Computed values

According to optB88-vdW//rev-vdW-DF2, SiHBr(ads) → SiH(ads) + Br(ads) on TiSi(210) (Si termination, b < c < a setting) (remark: not checked against measurements) has a reaction energy E_rxn, non-interacting separate adsorbates of -0.02 eV.
At the rev-vdW-DF2//r2SCAN+rVV10 level, the reaction Mo(NMe2)4 → C8H23MoN4* + H* (by C-H scission; Mo(NMe2)4 = tetrakis(dimethylamido)molybdenum) at a full inhibitor layer of butanethiol (bound by BuSH → C4H9S* + ½ H2; 5.9 per nm²), less one molecule per cell, on bare Mo(110) (1.54 nm² cell) (remark: not checked against measurements; a product has no bond to the surface, and might desorb) shows a ΔEr for forming the adsorbed products from the non-interacting reactants of 0.79 eV.
At the rev-vdW-DF2 on r2SCAN+rVV10 geometries level, the reaction Si-N + HF → Si-F + H-N of one molecule with one Si-N bond in SiBCN glass (H atomic fraction 8%, model stoichiometry Si28B24N54C8H10) (N bound to 3 Si is displaced from Si with 3 N and 1 C ligands, at a single representative 1.67 Å bond forming Si–N–Si angles of 124° and 140°) (remark: the same calculation in r2SCAN+rVV10 missed its lab check on reaction energies; the glass is a bond-switching model; other bonds change too; this glass's gap and easiest reactions may be those of defects; the molecule falls apart with no barrier; the attacked bond doesn't fully break) shows a reaction energy relative to the gas-phase molecule and the pristine glass (negative = exothermic) of 0.28 eV.
According to rev-vdW-DF2//r2SCAN+rVV10, the reaction Mo(C6H6)2 → Mo(C6H6)* + C6H6 at a full inhibitor layer of acetylacetone (enol) (bound by Hacac + OH* → C5H7O2* + H2O; 3.6 per nm²), less one molecule per cell, on amorphous Al2O3 with 7.2 OH/nm² (cell footprint 1.11 nm²) (remark: not checked against measurements; a structure isn't fully relaxed; one patch of a glass that a learned potential made; the slab has a lower form) has an E(separated products) − E(separated reactants) of 1.96 eV.
According to rev-vdW-DF2, the reaction Rh(EtCp)* + H* → Rh* + EtCpH* on Rh(111) (EtCpH: 1-ethylcyclopentadiene) (remark: this method puts whole depositions too far uphill) has a reaction energy E_rxn, non-interacting separate adsorbates of 0.78 eV.
At the PBE0-D3(BJ) on r2SCAN+rVV10 geometries level, the reaction Si-N + HCl → Si-Cl + H-N of one molecule with one Si-N bond in amorphous Si3N4 (at one 1.65 Å bond picked for a low transition state, with the attacked Si bonded to 4 N, and the leaving N to 3 Si at angles of 118° and 132° to the bond) (remark: the same calculation in r2SCAN+rVV10 missed its lab check on reaction energies; a learned potential made the glass; the molecule falls apart with no barrier; the attacked bond doesn't fully break) shows a reaction energy relative to the gas-phase molecule and the pristine glass (negative = exothermic) of -0.32 eV.
According to r2SCAN+rVV10//rev-vdW-DF2, the C2H4 + O → CH2CH + OH reaction with all species adsorbed on Ir(111) (remark: not checked against measurements) has a reaction energy E_rxn, non-interacting separate adsorbates of 0.05 eV.
At the r2SCAN+rVV10//rev-vdW-DF2 level, the dissociation of adsorbed CH2C(CH2)CH2O into adsorbed CH2C(CH2)CHO and H on Ru(0001) (remark: not checked against measurements) shows a reaction energy E_rxn, non-interacting separate adsorbates of -0.37 eV.